{"formula": "PrHo3S6 (100) surface", "sg": "P21/m, monoclinic", "case": "S termination above Ho and S, from the bulk band edges", "xc": "r²SCAN", "remark": "4f levels left out", "ionization potential (IP) [eV]": 5.5}
{"formula": "HfSnS3", "sg": "Pnma, orthorhombic", "case": "Sn-on-Hf antisite, at the chemical potential limit most favorable to the defect", "xc": "r²SCAN+rVV10 with HSE06 band edges", "formation energy (EF = Eg/2) [eV]": 0.33}
{"formula": "AgMo3O6(PO4)2 (100) surface", "sg": "P21/m, monoclinic", "case": "Ag termination above O", "xc": "r²SCAN+U", "surface formation energy [J m⁻²]": 0.1}
{"formula": "LaZn2Al2", "sg": "I4/mmm", "case": "(001) surface, ending in La over Zn and, on the other side, ending in Zn over 2 Al", "xc": "r²SCAN", "avg. surface energy γs [J m⁻²]": 1.46, "tensile surface stress averaged over both faces and all in-plane directions [N/m]": 0.5}
{"formula": "Sr3Pt2O6 (010) surface", "sg": "C2/c, monoclinic", "case": "a half-occupied layer of Pt termination above PtO4, from the bulk band edges", "xc": "HSE", "ionization potential (IP) [eV]": 6.3}
{"formula": "Ni2Ge0.5Fe0.5O4", "sg": "Fd-3m, cubic", "case": "configurationally random alloy", "xc": "r²SCAN+U", "average nearest-neighbor distance d(Ge–O) [angstrom]": 1.78, "average nearest-neighbor distance d(Fe–O) [angstrom]": 1.91}
{"formula": "Y5In2Bi2", "sg": "Cmce, orthorhombic", "case": "Si as a dilute alloying solute", "xc": "r²SCAN+rVV10", "remark": "it replaces In; with a chemical potential of -1.31 eV for the replaced atom", "solution energy relative to the elemental solute [eV]": -1.58}
{"formula": "wolframite InTaO4", "case": "Ta vacancy", "xc": "HSE", "(2−/5−) charge transition level above the VBM [eV]": 2.98, "(2−/5−) charge transition level below the CBM [eV]": 2.32}
{"formula": "Ca2P2S6", "sg": "P21/c, monoclinic", "case": "Se-on-S substitution, 4e site, x = 0.27, y = 0.69, z = 0.95, in the growth limit that most favours the defect", "xc": "r²SCAN with HSE06 band edges", "remark": "further charges may be stable", "E_form at the VBM (q = +2) [eV]": -0.56, "E_form at the VBM (q = +1) [eV]": -0.39, "E_form at the VBM (q = 0) [eV]": 0.01}
{"formula": "Y6P2TeSe3", "sg": "C2/m", "case": "(001) surface, ending in half a plane of Te over Y", "xc": "r²SCAN", "direction-averaged surface stress (tensile positive) [N/m]": 1.3}
{"formula": "rutile SnO2", "sg": "P42/mnm, tetragonal", "case": "Ta-on-Sn substitution complexed with a Zn-on-Sn substitution", "xc": "PBE0", "Eb (positive if bound) for Ta_Sn¹⁺ + Zn_Sn⁰ -> (Ta_Sn–Zn_Sn)¹⁺ [eV]": 0.50, "Eb (positive if bound) for Ta_Sn¹⁺ + Zn_Sn¹⁻ -> (Ta_Sn–Zn_Sn)⁰ [eV]": 1.05, "Eb (positive if bound) for Ta_Sn¹⁺ + Zn_Sn²⁻ -> (Ta_Sn–Zn_Sn)¹⁻ [eV]": 1.39}
{"formula": "Gd2BiO2", "sg": "I4/mmm, tetragonal", "xc": "r²SCAN", "first-neighbor distance r(Gd–O) [angstrom]": 2.26, "first-neighbor distance r(Gd–Bi) [angstrom]": 3.58}
{"formula": "LuBi(BO3)2", "sg": "R-3, rhombohedral", "case": "Lu vacancy, at the chemical potential limit most favorable to the defect", "xc": "r²SCAN with HSE06 band edges", "E_form at the VBM (q = +1) [eV]": 5.38, "E_form at the VBM (q = -3) [eV]": 8.24}
{"formula": "Ba4Ga2O7", "sg": "P21/c", "case": "O vacancy, site 4e at 0.01 0.66 0.18", "xc": "r²SCAN with HSE06 band edges", "remark": "further charges may be stable", "photoluminescence linewidth at 300 K for recombination of a valence-band hole with the defect in charge state 0 [eV]": 0.65}
{"formula": "CuAl0.125Ga0.875S2", "sg": "I-42d, tetragonal", "case": "configurationally random alloy", "xc": "HSE", "calculated band-gap energy (incl. SOC) [eV]": 2.24, "calculated bowing constant of the band gap [eV]": 0.27}
{"formula": "Cu2GaAlTe4", "sg": "I-4, tetragonal", "case": "N-on-Te substitution", "xc": "DD-RSH-CAM", "(0/1−) charge transition level above the VBM [eV]": 0.04, "(0/1−) charge transition level below the CBM [eV]": 1.86}